Calculated properties

- aniline adsorbed on β-Si3N4(0001) with 6.0 NH2 and 6.0 NH per nm², coverage 0.67 per nm², intact: rev-vdW-DF2//r2SCAN+rVV10 (remark: not checked against measurements) binding energy to the surface (negative if bound) -0.58 eV
- RuCp2 adsorbed on θ-TaN(0001), with a full layer of NH in the places of the next N, coverage 1.12 per nm², intact: vdW-DF2 (remark: not checked against measurements; an idealized termination) binding energy to the surface (negative if bound) -0.52 eV